{"formula": "tetragonal Cd2SeS", "sg": "#115", "xc": "DFT (LDA)", "remark": "doubtful: it includes the strain energy of another functional's geometry", "enthalpy of mixing ΔH_mix from the F-43m end members CdS and CdSe [meV atom⁻¹]": 5.779}